Calculated properties

intermetallic Ti3Sn (No. 221), Pt dopant on a Sn site, Pt doping level: 11.1%
functional: r²SCAN
lattice constant a: 4.134 Å
mean distance from the doped site to its 12 nearest neighbours: 2.875 Å
change in volume per atom: -1.458 %

intermetallic TiCuAl (No. 187), (11-20)-oriented surface, 8.4 Å thick layer
functional: LDA
density of states within about 0.2 eV of the Fermi level: 1.067 states/eV per atom

intermetallic BaPtZn (No. 194), (11-20)-oriented surface, 8.8 Å thick layer
functional: PET-OMat-S (machine-learned potential)
surface energy: 0.56 J/m²

cesium silver phosphide Cs3Ag3P2 (No. 166)
functional: BEEF-vdW
theoretical widest gap near the Fermi level: 1.618 eV
theoretical gap between filled and empty levels: 1.618 eV

LiNbO2 (lithium niobite) (No. 194), Sn dopant on a Nb site, sublattice concentration 1/8
functional: r²SCAN
substitution energy: 6.69 eV

Zr5TeS3 (Cm)
functional: GGA-PBEsol
density of states within about 0.4 eV of the Fermi level: 0.636 states/eV per atom
energy of mixing from Zr5Te4 and Zr5S4 in the I4/m structure: 8.807 meV/atom

NbCoTe2 (Cmce)
functional: LDA
density of states within about 0.4 eV of the Fermi level: 0.867 states/eV per atom

yttrium iridium phosphide YIr2P2 (No. 129)
functional: GGA-PBEsol
volume: 15.8 Å³ per atom